{"formula": "CScSnZr", "sg": "No. 187", "xc": "PBEsol", "DOS near EF (about ±0.4 eV) [states/eV per atom]": 0.351}
{"formula": "AlCrFe₂", "sg": "No. 216", "xc": "optPBE-vdW", "remark": "doubtful", "DOS near EF (about ±0.4 eV) [states/eV per atom]": 0.953, "near-EF spin polarization [%]": -15.44, "largest atomic spin magnetic moment [μB]": 2.281}